Computed values

formula & case & functional & remark & Cu 2p3/2 BE (vs. EF, one-point calibration to experiment) [eV] & ΔBE(Cu 2p3/2) vs. the substrate peak [eV] & Cu 2p3/2 initial-state shift vs. the substrate line [eV] & Cu 2p3/2 core-level shift from the substrate line (final-state part only) [eV] \\
\hline
Cu(111) (clean surface) & surface Cu atom (bonded to 9 Cu, and to Ge of the adsorbate; 0.1 Å below the adsorbate-free surface's top heavy atom) beside intact adsorbed GeF4, surface coverage 1.14 nm⁻² & r2SCAN ΔSCF on r2SCAN+rVV10 geometries & its lab check passed, but had no case like this; at best metastable, as a reacted form is lower & 932.98 & 0.18 & 0.25 & -0.07 \\